Simulation summary

When Ru dissolved in cubic zirconium(III) nitride (Fm3̄m, cubic) (rich limits from the elemental reference phases or the onset of spontaneous vacancy formation, neglecting secondary compound phases) is calculated with DFT-r2SCAN (remark: this method missed its lab check), the activation energy for N-vacancy-mediated diffusion at equilibrium under Zr-rich conditions, referenced to the most stable site is 3.10 eV and the activation energy for N-vacancy-mediated diffusion at equilibrium under N-rich conditions, referenced to the most stable site is 8.94 eV.
When Mn dissolved in cubic titanium(III) nitride (Fm3̄m, cubic) (rich limits from the elemental reference phases or the onset of spontaneous vacancy formation, neglecting secondary compound phases) is calculated with DFT-r2SCAN (remark: this method missed its lab check), the activation energy for N-vacancy-mediated diffusion at equilibrium under Ti-rich conditions, referenced to the most stable site is 5.55 eV and the activation energy for N-vacancy-mediated diffusion at equilibrium under N-rich conditions, referenced to the most stable site is 12.19 eV.
We ran PBEsol on r2SCAN geometries on Al dissolved in hexagonal tantalum(III) nitride (P6̄m2, hexagonal) (rich limits from the elemental reference phases or the onset of spontaneous vacancy formation, neglecting secondary compound phases) (remark: the same calculation in r2SCAN missed its lab check; may not be converged with the cell's size; this route is in doubt) and found that its activation energy for N-vacancy-mediated diffusion at equilibrium under Ta-rich conditions, referenced to the most stable site is 9.89 eV and its activation energy for N-vacancy-mediated diffusion at equilibrium under N-rich conditions, referenced to the most stable site is 17.89 eV.